{"compound": "alpha-aluminum oxide", "system": "F-for-O substitution (FO), charge -1, atom: F with 2 Al at 1.73 to 1.91 Å and 2 O at 2.23 to 2.26 Å, part of the defect", "method": "PBEsol ΔSCF on r²SCAN geometries", "remark": "such values missed their lab check, which had only other elements", "core-level F 1s binding-energy shift (relative to F on O's site at charge +1) [eV]": -3.21}
{"compound": "OH- and H-passivated Si(100)-2×1 (one of each per dimer, OH lining one side of the row and H the other)", "system": "F atom (bonded to Si of the surface) of reacted NF3 (split into N (on Si) and 3 × F (on Si)), coverage 0.85 per nm²", "method": "PBEsol ΔSCF on r²SCAN+rVV10 geometries", "remark": "not checked against measurements; other products may be lower", "core-level F 1s binding-energy shift (relative to F bonded to N in gaseous NF3) [eV]": -4.98}
{"compound": "silanol-terminated SiO₂ (α-cristobalite, (101) face) with 4.9 single ≡Si–OH sites per nm²", "system": "F atom (bonded to Si of the surface) of reacted F2 (split into F (on Si) and FHO (with OH from the slab, with no bond to the surface)), coverage 0.61 per nm²", "method": "r²SCAN ΔSCF on r²SCAN+rVV10 geometries", "remark": "not checked against measurements; other products may be lower", "core-level F 1s binding-energy shift (relative to F bonded to F in gaseous F2) [eV]": -4.31, "initial-state part of the F 1s shift (relative to F bonded to F in gaseous F2) [eV]": -2.87, "final-state (screening) part of the F 1s shift (relative to F bonded to F in gaseous F2) [eV]": -1.44}
{"compound": "clean (-111)-oriented monoclinic HfO₂ surface", "system": "F atom (bonded to Mo; F-Mo 1.82 Å; one of 2 alike) of intact adsorbed MoF6, coverage 0.76 per nm²", "method": "PBEsol ΔSCF on r²SCAN+rVV10 geometries", "remark": "not checked against measurements; at best metastable, as a reacted form is lower; less sure, as electrons probably drifted into a level that the hole pulls down", "core-level F 1s binding-energy shift (relative to F bonded to Mo in gaseous MoF6) [eV]": -2.24}
{"compound": "pristine Mo(110)", "system": "F atom (in F5W; bonded to W, and to Mo of the surface; one of 4 alike) of the adsorbed product of the step WF6 → WF5* + F*, coverage 0.89 per nm²", "method": "r²SCAN ΔSCF on r²SCAN+rVV10 geometries", "remark": "not checked against measurements; the product may have lower forms", "core-level F 1s binding-energy shift (relative to F bonded to W in gaseous WF6, after adding the adsorbate-free surface's work function) [eV]": -4.09, "initial-state part of the F 1s shift (relative to F bonded to W in gaseous WF6, after adding the adsorbate-free surface's work function) [eV]": -1.11, "final-state (screening) part of the F 1s shift (relative to F bonded to W in gaseous WF6, after adding the adsorbate-free surface's work function) [eV]": -2.98}
{"compound": "pristine Ru(0001)", "system": "F atom (in F3W; bonded to W, and to Ru of the surface; one of 2 alike) of the adsorbed product of the step WF4* → WF3* + F* (earlier: WF6 dissociates at its bond to F, then the fragment gives F to the face), coverage 0.99 per nm²", "method": "r²SCAN ΔSCF on r²SCAN+rVV10 geometries", "remark": "not checked against measurements; the product may have lower forms", "core-level F 1s binding-energy shift (relative to F bonded to W in gaseous WF6, after adding the adsorbate-free surface's work function) [eV]": -4.24, "initial-state part of the F 1s shift (relative to F bonded to W in gaseous WF6, after adding the adsorbate-free surface's work function) [eV]": -1.19, "final-state (screening) part of the F 1s shift (relative to F bonded to W in gaseous WF6, after adding the adsorbate-free surface's work function) [eV]": -3.05}
{"compound": "monoclinic IGZO", "space_group": "P2/m", "system": "F–H complex (Fᵢ–Hᵢ), Ga and Zn ordered in rows, charge 0, atom: F with 1 Ga at 1.93 Å, 2 Zn at 1.99 to 2.04 Å and 3 O at 2.24 to 2.32 Å, part of the defect", "method": "r²SCAN ΔSCF", "remark": "such values missed their lab check, which had only other elements", "core-level F 1s binding-energy shift (relative to F on O's site at charge +1) [eV]": -1.42, "initial-state part of the F 1s shift (relative to F on O's site at charge +1) [eV]": -1.80, "final-state (screening) part of the F 1s shift (relative to F on O's site at charge +1) [eV]": 0.38}